Crystal & Space group & Method & Result \\
\hline
monoclinic C18H12N2NiS2 & #14 & r²SCAN+rVV10 & effective electron mass at 13° to the c direction 3.0 m₀; electron effective mass me* along the b direction 6.0 m₀; mn* at 13° to the bc-plane normal 6.2 m₀ \\
monoclinic Zr2Y2O7 & #4 & r²SCAN & average Y Bader charge 2.25 e; average Zr Bader charge 2.63 e; average O Bader charge -1.40 e \\
AcTl3 & Pm-3m & r²SCAN & D(EF) with spin-orbit interaction 0.67 per eV per atom \\
monoclinic ZnAg4F7 & #12 & r²SCAN & NN Zn–F separation 1.90 Å; NN Ag–F separation 2.25 Å \\